Simulation summary

With DFT-PBEsol, we obtain for orthorhombic SrLaIr in Cmcm, No. 63 (remark: without LO-TO splitting) a highest-frequency Γ mode without LO–TO splitting of 130 cm-1. Calculations on tetragonal Zn2SnSiAs4 in I-4, No. 82 with r2SCAN-L yield a mean atomic volume of 23.5 Å³ per atom. With PET-MAD-S 1.6 (machine-learned potential), we obtain for rhombohedral BeCd2ZnTe4 in R3m, No. 160 an incompressibility of 43 GPa. With HISS, we obtain for hexagonal Rh2Ge in P-62m, No. 189 (in the unit cell of Pd2Ge) a calculated band-gap energy of 0.00 eV. Calculations on AlN (shear strain of +1.12% between the [0001] and [11-20] directions) with r2SCAN+D3(BJ) yield a low-frequency dielectric constant of 8.1. Experiment gives unstrained AlN (P63mc) a static permittivity of 8.7 (at 10 GHz). With DFT-PBEsol, we obtain for orthorhombic HfZr2NbN4 in Pmm2, No. 25 an incompressibility of 284 GPa. Calculations on Rb2AuBi in Cmcm with r2SCAN+SOC yield a CBM effective mass of 0.25 m₀. With DFT (r2SCAN), we obtain for K3InNb2O8 in P-3m1 a CBM effective mass of 1.02 m₀.